CuCoF3 (space group R-3c) by r²SCAN+U → cell volume per atom 11.5 Å³/atom
NaGdTiO4 (space group P4/nmm) by DFT-PBE → cell volume per atom 12.9 Å³/atom